First-principles data

Formula; Space group; System; Functional; Cell volume per atom [Å^3/atom]
Au2InGaSeTe3; P1, triclinic; P = 6 GPa; PET-OMat-S (machine-learned potential); 26.0
ZnN6; C2; -; PET-MAD-S 1.6 (machine-learned potential); 14.4
CdSiF6; Fm-3m, cubic; -; HSE06; 15.1
C15b MgLaNi4; -; -; LDA; 14.0